DFT results

Crystal; Symmetry; Functional; Result
Pd5SeZn; P4/mmm; DFT (r2SCAN); "optical reflectivity R at 450 nm 59 %; optical reflectivity R at 550 nm 62 %; optical reflectivity R at 633 nm 65 %; optical reflectivity R at 650 nm 66 %"
Au3BiGa4Sr2; P-4m2; DFT (r2SCAN); "Sr-4d N(EF) per eV per Sr atom 0.36; Au-5d N(EF) per eV per Au atom 0.080; Ga-4s N(EF) per eV per Ga atom 0.051; Ga-4p N(EF) per eV per Ga atom 0.37; Bi-6s N(EF) per eV per Bi atom 0.029; Bi-6p N(EF) per eV per Bi atom 0.23"
AsIrS4; C2/m; r2SCAN+rVV10; "ΔE_hull 9 meV per atom; cohesive energy Ec 4.18 eV/atom; calculated density 5.69 g/cm3; formation energy E_f calculated with spin–orbit coupling (SOC) -0.352 eV/atom"
NiSn2Y6; P-62m; DFT (r2SCAN); bulk modulus B0 62 GPa
Mn3Mo2Ni; P63/mmc; DFT (r2SCAN); "shear modulus of elasticity 102 GPa; Young's modulus E 253 GPa; Poisson's ratio 0.23; calculated density 8.66 g/cm3; B 156 GPa; universal anisotropy index A^U 0.08"
GeOSc; P4/nmm; DFT (r2SCAN); bulk resistivity times mean free path along the axis where the product is largest 452 ×10⁻¹⁶ Ω m²
As5La3O12; I-43m; DFT (r2SCAN); "ΔE_hull 88 meV per atom; cohesive energy Ec 5.27 eV/atom; calculated density 4.99 g/cm3"
C16H17NO2S; P21; r2SCAN+rVV10; "mean Bader effective charge QB of C -0.01 e; mean Bader effective charge QB of H 0.06 e; mean Bader effective charge QB of O -1.38 e; mean Bader effective charge QB of N -1.19 e; mean Bader effective charge QB of S 3.06 e"